Task: estimate the DFT (r2SCAN) result for a (100)-oriented surface of tetragonal HfCu4Zn4 (I4/mmm) (16.8 Å thick film).
Answer: γ_surf 1.63 J/m2

Q: What does DFT (r2SCAN) give for a (001)-oriented surface of cubic cobalt phosphoselenide (P213) (8.3 Å thick film)?
A: The γ_surf is 1.13 J/m2.